Crystal; System; Functional; Remark; Result
parallel heterobilayer of SnSe₂ on HfSe₂ with AbC BcA stacking; anion positions in capital letters, lowest plane first, strained to remove the lattice mismatch; optB86b-vdW; "not checked against measurements; sensitive to the choice of valence shells"; "interlayer sliding energy measured from the AbC AbC registry 19.57 meV per unit cell; distance from the top atomic plane of the lower layer to the bottom atomic plane of the upper layer 3.132 angstrom"
parallel bilayer of SnS2 on ZrS2 midway between AbC AbC and AbC BcA stacking; anion positions in capital letters, lowest plane first, strained to remove the lattice mismatch; rev-vdW-DF2; "not checked against measurements; sensitive to the choice of valence shells"; "interlayer sliding energy measured from the AbC AbC registry 23.96 meV per unit cell; distance from the top atomic plane of the lower layer to the bottom atomic plane of the upper layer 3.066 angstrom"
stack of two identically oriented HfS₂ monolayers in the AbC BcA arrangement; atomic planes listed from the bottom, A/B/C for anions and a/b/c for cations; r2SCAN+rVV10; not checked against measurements; interlayer sliding energy measured from the AbC AbC registry 19.83 meV per unit cell
a parallel bilayer of PtSe2 on ZrS2 with its upper layer shifted 1/6 of the cell's long diagonal from AbC CaB stacking; sites lettered from the bottom, anions in capitals, strained to a common lattice, AbC AbC is at 1/3; r2SCAN+rVV10; not checked against measurements; "interlayer sliding energy measured from the AbC AbC registry 54.87 meV per unit cell; distance from the top atomic plane of the lower layer to the bottom atomic plane of the upper layer 3.403 angstrom; ΔV (top vacuum − bottom vacuum) 102.7 mV"